First-principles data

Within PBE, Rb4Au7Sn2 (space group R-3m) is found to have a N(E) within ~0.4 eV of EF of 0.265 states/eV per atom.